transition-state theory on r2SCAN+rVV10 predicts that tetrakis(dimethylamido)hafnium adsorbed on a full inhibitor layer of aniline (bound by aniline → C6H6N* + H*; 1.7 per nm²), less one molecule per cell, on clean a-HfO₂ surface (1.19 nm² cell, gas at 10 Pa) (remark: not checked against measurements; one patch of a glass that a learned potential made; the reference layer relaxed to a lower form; with estimated vibrations) has a log10 of the equilibrium fractional coverage by the intact molecule, ignoring reactions (250 °C) of 0.0.